DFT results

When Rb2Al2Si3O10 in Fdd2 is calculated with r²SCAN, the stiffness matrix element C44 is 20.2 GPa, the stiffness matrix element C55 is 18.2 GPa and the stiffness matrix element C66 is 40.1 GPa.
When MgGa2Te2Se2 in C2 is calculated with r2SCAN+rVV10 and r2SCAN, the stiffness matrix element C46 is -0.1 GPa.
We ran r2SCAN+rVV10 and PBEsol+U on MnIn2Se2S2 in C2 and found that its stiffness matrix element C46 is -0.3 GPa.
We ran r²SCAN on Na2Ga2GeS6 in Fdd2 and found that its stiffness matrix element C44 is 2.5 GPa, its stiffness matrix element C55 is 17.3 GPa and its stiffness matrix element C66 is 11.7 GPa.
We ran r²SCAN on TlVO2(SO4)·3H2O in P2_1 and found that its stiffness matrix element C11 is 143 GPa, its stiffness matrix element C12 is 15.7 GPa, its stiffness matrix element C13 is 27.0 GPa, its stiffness matrix element C22 is 44.3 GPa, its stiffness matrix element C23 is 20.7 GPa and its stiffness matrix element C33 is 50.6 GPa.
We ran r²SCAN on HgZnS2 in Cm and found that its stiffness matrix element C11 is 112 GPa, its stiffness matrix element C12 is 40.9 GPa, its stiffness matrix element C13 is 51.5 GPa, its stiffness matrix element C22 is 101 GPa, its stiffness matrix element C23 is 55.5 GPa and its stiffness matrix element C33 is 102 GPa.
When Cu2CdSiSe2S2 in C2 is calculated with r²SCAN, the stiffness matrix element C46 is -0.6 GPa.
We ran r²SCAN on TiMnIrSi in F-43m and found that its stiffness matrix element C11 is 457 GPa, its stiffness matrix element C12 is 160 GPa and its stiffness matrix element C44 is 131 GPa.
When Zn3Te2Se in Cc is calculated with r2SCAN+rVV10 and r2SCAN, the stiffness matrix element C46 is -9.2 GPa.
We ran r²SCAN on SrGeO3 (strontium germanate) in P2_12_12_1 and found that its stiffness matrix element C44 is 24.0 GPa, its stiffness matrix element C55 is 31.7 GPa and its stiffness matrix element C66 is 44.1 GPa.
When CaTiSi2O7 in C2 is calculated with r²SCAN, the stiffness matrix element C44 is 61.1 GPa, the stiffness matrix element C55 is 100 GPa, the stiffness matrix element C66 is 61.4 GPa, the stiffness matrix element C15 is -3.1 GPa, the stiffness matrix element C25 is 40.4 GPa and the stiffness matrix element C35 is 21.0 GPa.
We ran r2SCAN+rVV10 and r2SCAN on AgAlTeSe in Cc and found that its stiffness matrix element C46 is -1.5 GPa.
We ran r2SCAN+U and HSE06 on Ba3Fe2Ge4O14 in C2 and found that its stiffness matrix element C11 is 145 GPa, its stiffness matrix element C12 is 66.6 GPa, its stiffness matrix element C13 is 67.8 GPa, its stiffness matrix element C22 is 110 GPa, its stiffness matrix element C23 is 76.9 GPa and its stiffness matrix element C33 is 160 GPa.
We ran r²SCAN on InAl3N4 in Cm and found that its stiffness matrix element C46 is -5.1 GPa.
We ran r2SCAN+rVV10 and r2SCAN on Sr2CdAs2 in Cmc2_1 and found that its stiffness matrix element C44 is 24.3 GPa, its stiffness matrix element C55 is 34.8 GPa and its stiffness matrix element C66 is 36.1 GPa.
When BaNiF4 (barium nickel fluoride) in Cmc2_1 is calculated with r2SCAN+U and HSE06, the stiffness matrix element C11 is 152 GPa, the stiffness matrix element C12 is 39.3 GPa, the stiffness matrix element C13 is 64.6 GPa, the stiffness matrix element C22 is 80.7 GPa, the stiffness matrix element C23 is 34.3 GPa and the stiffness matrix element C33 is 96.3 GPa.